Computed values

optB88-vdW on rev-vdW-DF2 geometries predicts that an ordered monolayer of the phosphonic acid C7H9O3P (R-PO(OH)2 → RPO3H* + ½ H2, R = benzyl) on clean Mo(110) (remark: not checked against measurements; a small difference, which magnifies errors) has a ΔE$_{rxn}$ per additional molecule for a coverage change from 3.58 to 4.09 nm⁻² (exothermic if negative) of -4.4 eV and a ΔE$_{rxn}$ per additional molecule for a coverage change from 4.09 to 4.77 nm⁻² (exothermic if negative) of -2.1 eV.
r²SCAN ΔSCF on r²SCAN+rVV10 geometries predicts that a P atom (in Cl2P; bonded to 2 Cl, and to Si of the surface) of reacted PCl3 (split into Cl2P (on Si) and Cl (on Si)) on Si(100)-(2×1), with one OH and one H on each dimer, and every OH on the same side of the row (coverage 0.85 per nm²) (remark: not checked against measurements; the surface is metastable, as it has a lower form; other products may be lower; less sure, as electrons probably drifted into a level that the hole pulls down) has a ΔE$_{B}$(P 2p3/2) relative to P bound to 3 Cl in PCl$_{3}$(g) of -3.83 eV and a core-hole screening part of the P 2p3/2 CLS relative to P coordinated to 3 Cl in an isolated PCl$_{3}$ molecule of -2.26 eV.
RPBE//rev-vdW-DF2 predicts that the reaction H$_{2}$* → 2 H* on Si-precovered (13.0 nm⁻²), Si-terminated NiSi$_{2}$(111) (1.15 nm² cell) (remark: not checked against measurements) has a reaction energy with each species adsorbed separately of -0.54 eV.
r²SCAN ΔSCF on r²SCAN+rVV10 geometries gives a surface N atom (bonded to 3 Al, and to C of the adsorbate; 0.1 Å above the adsorbate-free surface's top heavy atom; one of 2 alike) beside reacted dicobalt hexacarbonyl tert-butylacetylene (rearranged) on clean AlN(10$\bar{1}$0) surface (coverage 0.59 per nm²) (remark: its lab check passed, but had no case like this; other products may be lower) a N 1s core-level binding energy (CLBE, from the surface's pre-adsorption vacuum level, aligned to one measured peak) of 403.02 eV, an E$_{B}$(N 1s) − E$_{B}$(substrate N 1s) of 1.92 eV, a ΔBE_initial(N 1s) vs. substrate peak of 1.79 eV and a final-state contribution to the N 1s core-level shift relative to the substrate peak of 0.13 eV.
r2SCAN gives a Ga atom (bonded to 6 O; 3.79 Å from the defect) at interstitial H (charge +1; as a hydroxyl; nearest metals In at 2.6 Å, In at 2.6 Å, In at 2.6 Å, Zn at 2.7 Å and Zn at 3.0 Å) in amorphous InGaZnO4 (cooled at 3 K/ps) (remark: not checked against measurements; a learned potential made the glass; without the cell's charged background, about 0.2 eV higher per unit of positive charge; with the core hole its sign may differ) an initial-state ΔBE(Ga 1s) vs. the Ga mean in the defect-free film of 0.15 eV and a Ga 1s binding energy shift in the initial-state approximation, relative to the same atom without the defect of 0.10 eV.
a mean-field microkinetic model on rev-vdW-DF2 (worse than guessing on published processes) predicts that thermal ALD of Rh on Rh(211) from Rh(MeCp)(chd), then H$_{2}$ (doses: 10 Pa for 2 s then 100 Pa for 10 s, with 5 s purges, chd: 1,3-cyclohexadiene) (remark: this model missed its lab check; every site acts as a step edge in the model; the precursor already loosens a ligand as it lands; the model has no sink for the precursor's carbon, so any that stays limits growth; no growth of Rh; that may be false, as this functional puts deposition too far uphill; a gap in growth may be false, as a full layer can jam in the model) has a net Rh gain per ALD cycle at a substrate temperature of 200 °C of 0.10 atoms/nm².
HISS gives an O$_{2}$ molecule at an interstitial site in amorphous InGaZnO with an In:Ga:Zn ratio of 1:3:6 (remark: a learned potential made the glass; not checked against measurements; only 4 of 8 sites gave a value; it may sooner change its charge at most sites; a lower hop is often missed; one hop doesn't show how mobile it is; the sites that gave a value needn't be typical) a standard deviation of the lowest single-hop O$_{2}$ migration barrier over void-adjacent sites in charge state 0 of 1.00 eV.
r²SCAN+rVV10//rev-vdW-DF2 predicts that Ta(CH$_{3}$)$_{3}$Cl$_{2}$* → Ta(CH$_{3}$)$_{3}$Cl* + Cl* over Si-terminated TaSi$_{2}$(10$\bar{1}$2) in the presence of 3.9 N(CH$_{3}$)$_{2}$ per nm² (1.53 nm² cell) (remark: the same calculation in rev-vdW-DF2 missed its lab check on clean surfaces' barriers; it binds differently on the clean surface) has a coverage-induced shift of the transition-state energy from its clean-surface value, both relative to the gas phase of 1.77 eV.
r²SCAN with semicore states gives a Zn atom (bonded to 4 O at 1.91 to 2.13 Å) in amorphous InGaZnO_x (In/Ga/Zn molar ratio 2/1/2) (defect-free, quenched sample 7) (remark: such values missed their lab check; a learned potential made the glass) a QCC C_Q for Zn-67 of 19.4 MHz.
LDA predicts that a bilayer of α-In2Se3-type Ga2Te3 (fourfold side down) on α-In2Se3-type Ga2Te3 (fourfold side up) sliding from AcBbA BaAcB to AcBbA CbBaC stacking (sites lettered from the bottom, anions in capitals) (remark: not checked against measurements; a layer's own planes slip at some shifts, so it may keep its form only by symmetry) has an a (constrained to the monolayer lattice constant a$_{ML}$) of 4.038 Å.
harmonic transition-state theory on optB88-vdW//rev-vdW-DF2 predicts that NiCl$_{2}$* dissociation to NiCl* and Cl* on the Al/Ni-terminated NiAl(110) surface with 22.4 preadsorbed Ni atoms per nm² (0.94 nm² cell) (remark: the same calculation in rev-vdW-DF2 missed its lab check on clean surfaces' barriers; the surface itself rearranges; the layer rearranges into a higher form than its reference, and a lower one may exist; an adsorbed state may be short-lived; the saddle has no imaginary mode on a rigid slab; the program warned about an electronic state; the saddle is mainly another motion than the bond's breaking) has a log10(k$_{f}$/s⁻¹) at 200 °C of 8.5, a log10(k$_{f}$/s⁻¹) at 300 °C of 9.2 and a log10(k$_{f}$/s⁻¹) at 400 °C of 9.6.
r2SCAN predicts that the K interstitial neighboring Sn substituting for Si in α-quartz SiO$_{2}$ (P3$_{2}$21) (in its lowest form at each charge) (remark: depends on the cell's size; not checked against measurements) has a minimum eigenvalue of the elastic dipole tensor P(q = +1), electron chemical potential at the VBM (positive for a defect that expands the host) of 4.3 eV, an elastic dipole tensor, middle principal component, q = +1, E$_{F}$ at VBM, positive if the defect expands the lattice of 8.9 eV and a largest principal elastic dipole component, q = +1, Fermi level referenced to and set at the VBM (positive sign for lattice dilation) of 16.8 eV.
r²SCAN+rVV10 predicts that the band of the skeletal bend at CH bonded to two C and Ru (2 modes per cell) at the reacting site after the step Ru(chd)(CO)3 → Ru(chd)(CO)2* + CO (chd = 1,3-cyclohexadiene) on hydroxylated alpha-Al$_{2}$O$_{3}$ (0001) carrying 15.3 × 10¹⁴ bridging OH/cm² (1.4 nm² cell) (remark: such values missed their lab check in r2SCAN+rVV10; the product may have lower forms) has an ω$_{harm}$ (lowest mode of the band) of 599 cm-1 and a harmonic wavenumber of the highest mode in the band of 633 cm-1.
HSE06-D3(BJ)//r²SCAN+rVV10 predicts that the reaction N-H* + LaCp3 → N-La(C5H5)2* + CpH (first ligand exchange) on (0001) surface of β-Si$_{3}$N$_{4}$ covered with NH$_{2}$ (6.0 nm⁻²) and NH (6.0 nm⁻²) (1.50 nm² cell) (remark: r2SCAN+rVV10 missed its lab check on barriers) has an activation energy from the adsorbed state of 1.63 eV, an energy of the transition state with respect to the infinitely separated reactants of 0.29 eV, a reverse activation energy relative to the adsorbed products of 0.27 eV and a maximum rise in energy from any state to a later one on the full reaction and desorption profile of 1.87 eV.
RPBE//rev-vdW-DF2 gives adsorbed H$_{2}$O → adsorbed OH + adsorbed H on Ru(10$\bar{1}$5) bearing 2.4 Me-amd ligands per nm² (1.69 nm² cell, Me-amd: N,N'-dimethylacetamidinate) (remark: the clean surface's cell may differ in width) a coverage-induced shift of the transition-state energy from its clean-surface value, both relative to the gas phase of 0.33 eV.
HSE06 on r²SCAN geometries predicts that a Zn atom (bonded to 4 O; 2.90 Å from the defect) at interstitial H (charge +1; as a hydroxyl; nearest metals Zn at 2.4 Å, Zn at 2.4 Å, Zn at 2.5 Å, Zn at 2.6 Å and Zn at 2.8 Å) in gallium zinc oxide (amorphous, 1 Ga per 5 Zn) (remark: such values missed their lab check; a learned potential made the glass; includes a lasting rearrangement of the glass) has a QCC C_Q for Zn-67 of 16.8 MHz.